Calculated properties

Task: estimate the r2SCAN result for ZrCu2Cd (Fm-3m).
Answer: colour CIELAB (L*) 69, colour CIELAB (a*) 5, colour CIELAB (b*) -5 and colour CIELAB (C*) 7

Task: estimate the r2SCAN result for La2Au2Sn (Immm).
Answer: states at Fermi level with spin-orbit coupling 0.77 per eV per atom

Q: What does r2SCAN give for YRuPdSi2 (I-4m2)?
A: The computed band gap is 0.00 eV.

Task: estimate the r2SCAN+rVV10 result for Mg2Ga2Se3S2 (P-3m1).
Answer: hole mass (in the ab plane) 0.95 m_e